Simulation summary

Calculations on the reaction [C6H6N]* + Hf(OiPr)4 → OiPr* + [C6H6N]Hf(OiPr)3 (Hf(OiPr)4 = tetraisopropoxohafnium) at a full inhibitor layer of aniline (bound by aniline + OH* → C6H6N* + H2O; 4.2 per nm²), less one molecule per cell, on amorphous HfO<sub>2</sub> with 6.7 OH per 100 Å² of surface (slab cell with a surface area of 1.19 nm²) with HSE06-D3(BJ)//r²SCAN+rVV10 (remark: not checked against measurements; one patch of a glass that a learned potential made; the separated products may be too high) yield a reaction energy (from the separated reactants to the separated products) of 0.30 eV.
Calculations on the reaction O-[C5H10F3Si]* + Ru(EtCp)2 → O-Ru(EtCp)* + [C5H10F3Si]EtCp (Ru(EtCp)2 = bis(ethylcyclopentadienyl)ruthenium) at a full inhibitor layer of (dimethylamino)dimethyl(3,3,3-trifluoropropyl)silane (bound by SiMe2(C2H4CF3)(NMe2) + H* → SiC5H10F3* + C2H7N; 2.1 per nm²), less one molecule per cell, on amorphous SiO2 with 4.1 OH per nm² (1.45 nm² cell) with HSE06-D3(BJ)//r²SCAN+rVV10 (remark: not checked against measurements; one patch of a glass that a learned potential made; the slab has a lower form) yield a reaction energy (from the separated reactants to the adsorbed products) of 2.10 eV.
With optB88-vdW//r²SCAN+rVV10, we obtain for the reaction Ru(tmm)(CO)3 → Ru(tmm)(CO)2* + CO (Ru(tmm)(CO)3 = tricarbonyl(trimethylenemethane)ruthenium) on Mo native oxide, modeled as a-MoO<sub>3</sub> with 4.1 OH/nm² (slab cell with a surface area of 1.46 nm²) (remark: not checked against measurements; one patch of a glass that a learned potential made) a reaction energy (from the separated reactants to the adsorbed products) of -0.10 eV and a reaction energy (from the separated reactants to the separated products) of 0.12 eV.
Calculations on the reaction O-H* + MoO2Cl2 → O-MoO2Cl* + HCl at a full inhibitor layer of acetylacetone (enol) (bound by Hacac + OH* → C5H7O2* + H2O; 2.8 per nm²), less one molecule per cell, on wurtzite CoO(0001) with 5.7 bridging OH per nm² (a model of native cobalt oxide) (slab cell with a surface area of 1.40 nm²) with r²SCAN+rVV10 (remark: not checked against measurements; other bonds change too) yield a reaction energy (from the separated reactants to the adsorbed products) of -2.95 eV and a reaction energy (from the separated reactants to the separated products) of -2.42 eV.
With optB88-vdW//r²SCAN+rVV10, we obtain for the reaction MoO2Cl2 → MoO2Cl* + Cl* at a full inhibitor layer of phenylphosphonic acid (bound by PhPO3H2 → PC6H6O3* + ½ H2; 2.0 per nm²) on bare Mo(110) (1.54 nm² cell) (remark: not checked against measurements; other bonds change too) a reaction energy (from the separated reactants to the adsorbed products) of -1.57 eV.
Calculations on the reaction SiMe2Cl2 → C2H5Cl2Si* + H* (by C-H scission; SiMe2Cl2 = dichlorodimethylsilane) on pristine Cu(111) (slab cell with a surface area of 0.88 nm²) with RPBE//r²SCAN+rVV10 (remark: not checked against measurements) yield a reaction energy (from the separated reactants to the adsorbed products, with the surface annealed) of 1.54 eV.
Calculations on the reaction N-H* + Ru(acac)2(CO)2 → N-Ru(acac)(CO)2* + Hacac (Ru(acac)2(CO)2 = bis(acetylacetonato)dicarbonylruthenium) on amorphous Si<sub>3</sub>N<sub>4</sub> with surface densities of 4.3 NH<sub>2</sub> and 4.3 NH per nm² (slab cell with a surface area of 2.33 nm²) with HSE06-D3(BJ)//r²SCAN+rVV10 (remark: not checked against measurements; its edge-sharing tetrahedra may be unusually reactive; one patch of a glass that a learned potential made; the slab has a lower form) yield a reaction energy (from the separated reactants to the adsorbed products) of -0.16 eV, a reaction energy (from the separated reactants to the separated products) of 0.88 eV and a desorption energy of the gaseous product of 1.04 eV.
Calculations on the reaction Hf(MeCp)2Me(OMe) → Hf(MeCp)2(OMe)* + Me* (Hf(MeCp)2Me(OMe) = methoxo(methyl)bis(methylcyclopentadienyl)hafnium) on clean NiAl(110) surface (slab cell with a surface area of 0.92 nm²) with RPBE//r²SCAN+rVV10 (remark: not checked against measurements) yield a reaction energy (from the separated reactants to the adsorbed products, with the surface annealed) of 1.58 eV.
With optB88-vdW//r²SCAN+rVV10, we obtain for the reaction Ni(dmap)2 → C10H23N2NiO2* + H* (by C-H scission; Ni(dmap)2 = bis(1-dimethylamino-2-propoxo)nickel) on pristine Ru(0001) (slab cell with a surface area of 1.57 nm²) (remark: not checked against measurements; its electronic state is in doubt) a reaction energy (from the separated reactants to the adsorbed products, with the surface annealed) of -3.60 eV.
With r²SCAN+rVV10, we obtain for the reaction [C3H3N2]* + Ru(EtCp)2 → EtCp* + [C3H3N2]Ru(EtCp)* (Ru(EtCp)2 = bis(ethylcyclopentadienyl)ruthenium) at a full inhibitor layer of imidazole (bound by imidazole → C3H3N2* + ½ H2; 3.9 per nm²) on clean TiN(100) surface (slab cell with a surface area of 1.78 nm²) (remark: not checked against measurements; other bonds change too) a reaction energy (from the separated reactants to the adsorbed products) of -0.39 eV.
With HSE06-D3(BJ)//r²SCAN+rVV10, we obtain for the reaction O-H* + Hf(NMe2)4 → O-Hf(NMe2)3* + HNMe2 (Hf(NMe2)4 = tetrakis(dimethylamido)hafnium) at a full inhibitor layer of aniline (bound by aniline + OH* → C6H6N* + H2O; 3.3 per nm²) on hydroxylated (0001) surface of hexagonal La<sub>2</sub>O<sub>3</sub> with 10.0 OH groups per nm² (slab cell with a surface area of 1.20 nm²) (remark: not checked against measurements; a product has no bond to the surface, and might desorb; a surface atom is drawn up, over an unknown barrier; the slab has a lower form; the surface has many forms, and lower ones may exist) a reaction energy (from the separated reactants to the adsorbed products) of 1.34 eV.
With ωB97M-V//r²SCAN+rVV10, we obtain for the reaction Si-H* + GeCl4 → Si-Cl* + GeHCl3 on Si(110), with one H on each top Si atom (1.25 nm² cell) (remark: not checked against measurements) a reaction energy (from the separated reactants to the adsorbed products) of -0.81 eV, a reaction energy (from the separated reactants to the separated products) of -0.43 eV and a desorption energy of the gaseous product of 0.38 eV.
With r²SCAN+rVV10, we obtain for the reaction HfCp(NMe2)3 → C11H22HfN3* + H* (by C-H scission; HfCp(NMe2)3 = (cyclopentadienyl)tris(dimethylamido)hafnium) on bare WC(0001), W-terminated (slab cell with a surface area of 0.88 nm²) (remark: not checked against measurements) a reaction energy (from the separated reactants to the adsorbed products) of -5.01 eV.
With r²SCAN+rVV10, we obtain for the reaction N-H* + MoO2Br2 → N-MoO2Br* + HBr on AlN(0001) with three NH<sub>2</sub> and one NH<sub>3</sub> per four surface Al atoms (slab cell with a surface area of 1.00 nm²) (remark: not checked against measurements; the polar slab has an unscreened field) a reaction energy (from the separated reactants to the separated products, with the surface annealed) of -0.23 eV.
With HSE06-D3(BJ)//r²SCAN+rVV10, we obtain for the reaction Ru(tmm)(CO)3 → Ru(tmm)(CO)2* + CO (Ru(tmm)(CO)3 = tricarbonyl(trimethylenemethane)ruthenium) at a full inhibitor layer of (dimethylamino)trimethylsilane (bound by SiMe3(NMe2) + H* → SiC3H9* + C2H7N; 2.3 per nm²), less one molecule per cell, on hydroxylated rutile SnO<sub>2</sub>(110) carrying 4.7 terminal OH per nm² and 4.7 bridging OH per nm² (slab cell with a surface area of 1.29 nm²) (remark: not checked against measurements; sensitive to the slab's thickness) a reaction energy (from the separated reactants to the adsorbed products) of 0.68 eV and a reaction energy (from the separated reactants to the separated products) of 0.79 eV.
Calculations on the reaction Ru(acac)3 → C15H20O6Ru* + H* (by C-H scission; Ru(acac)3 = tris(acetylacetonato)ruthenium) on pristine Pt(111) (slab cell with a surface area of 1.67 nm²) with r²SCAN+rVV10 (remark: not checked against measurements) yield a reaction energy (from the separated reactants to the adsorbed products) of -3.21 eV.
Calculations on the reaction Mo(cht)(CO)2* + H2 → MoH(CO)2(cht·H)* (with further changes of bonds) on amorphous Ta<sub>2</sub>O<sub>5</sub> with an OH density of 4.7 nm⁻², functionalized through Mo(cht)(CO)<sub>3</sub> → Mo(cht)(CO)<sub>2</sub>* + CO, cht = cycloheptatriene (slab cell with a surface area of 1.27 nm²) with HSE06-D3(BJ)//r²SCAN+rVV10 (remark: not checked against measurements; one patch of a glass that a learned potential made; other bonds change too; the slab has a lower form) yield a reaction energy (from the separated reactants to the adsorbed products) of 0.21 eV.
Calculations on the reaction O-H* + MoO2(acac)2 → O-MoO2(acac)* + Hacac (MoO2(acac)2 = bis(acetylacetonato)dioxomolybdenum) at a full inhibitor layer of acetylacetone (enol) (bound by Hacac + OH* → C5H7O2* + H2O; 3.6 per nm²), less one molecule per cell, on amorphous Al2O3 with 7.2 OH per nm² (1.11 nm² cell) with HSE06-D3(BJ)//r²SCAN+rVV10 (remark: not checked against measurements; one patch of a glass that a learned potential made; the inhibitors move aside, over an unknown barrier; the slab has a lower form) yield a reaction energy (from the separated reactants to the adsorbed products) of -0.44 eV and a reaction energy (from the separated reactants to the separated products) of -0.22 eV.
With optB88-vdW//r²SCAN+rVV10, we obtain for the reaction O-H* + Ru(EtCp)2 → O-Ru(EtCp)* + EtCpH (Ru(EtCp)2 = bis(ethylcyclopentadienyl)ruthenium) at a full inhibitor layer of aniline (bound by aniline + OH* → C6H6N* + H2O; 4.3 per nm²), less one molecule per cell, on amorphous InGaZnO<sub>4</sub> with 6.9 OH per 100 Å² of surface (slab cell with a surface area of 1.16 nm²) (remark: not checked against measurements; a spectator ligand has slipped on or left its metal; one patch of a glass that a learned potential made; the slab has a lower form) a reaction energy (from the separated reactants to the adsorbed products) of 1.88 eV.
Calculations on the reaction WCl5 → WCl4* + Cl* at a full inhibitor layer of butanethiol (bound by BuSH → C4H9S* + ½ H2; 6.1 per nm²) on pristine W(110) (slab cell with a surface area of 1.48 nm²) with optB88-vdW//r²SCAN+rVV10 (remark: not checked against measurements; the inhibitors move aside, over an unknown barrier) yield a reaction energy (from the separated reactants to the adsorbed products) of 1.04 eV.
Calculations on the reaction [C4H9S]* + Ru(tmm)(CO)3 → [C4H9S]Ru(tmm)(CO)2* + CO (Ru(tmm)(CO)3 = tricarbonyl(trimethylenemethane)ruthenium) at a full inhibitor layer of butanethiol (bound by BuSH → C4H9S* + H*; 4.4 per nm²), less one molecule per cell, on clean (010) surface of orthorhombic NiSi (Pnma, b < a and b < c) (slab cell with a surface area of 1.13 nm²) with optB88-vdW//r²SCAN+rVV10 (remark: not checked against measurements; a spectator ligand has slipped on or left its metal; other bonds change too; the reference layer relaxed to a lower form; the slab has a lower form) yield a reaction energy (from the separated reactants to the adsorbed products) of 0.98 eV and a reaction energy (from the separated reactants to the separated products) of 2.61 eV.
With rev-vdW-DF2//r²SCAN+rVV10, we obtain for the reaction RuCpEt(CO)2 → Ru(C5H5)Et(CO)* + CO* (RuCpEt(CO)2 = dicarbonyl(cyclopentadienyl)(ethyl)ruthenium) on amorphous RuO<sub>2</sub> film on Ru(0001) bearing 3.8 OH/nm² (model of the native oxide on Ru) (slab cell with a surface area of 1.57 nm²) (remark: not checked against measurements; its electronic state is in doubt; one patch of a glass that a learned potential made) a reaction energy (from the separated reactants to the adsorbed products) of -0.29 eV.
With RPBE//r²SCAN+rVV10, we obtain for the reaction Ru(PhEt)(Et-chd) → Ru(Et-chd)* + PhEt* (Ru(PhEt)(Et-chd) = (1-ethyl-1,4-cyclohexadiene)(ethylbenzene)ruthenium) on pristine Co(0001) (slab cell with a surface area of 1.47 nm²) (remark: not checked against measurements) a reaction energy (from the separated reactants to the adsorbed products) of 0.34 eV.
With rev-vdW-DF2//r²SCAN+rVV10, we obtain for the reaction Ge-H* + MoCl5 → Ge-Cl* + MoHCl4 on H-capped germanium (100)-(2×1) surface, one H on each atom of the dimers (slab cell with a surface area of 1.28 nm²) (remark: not checked against measurements) a reaction energy (from the separated reactants to the adsorbed products) of -0.71 eV, a reaction energy (from the separated reactants to the separated products) of -0.03 eV and a desorption energy of the gaseous product of 0.68 eV.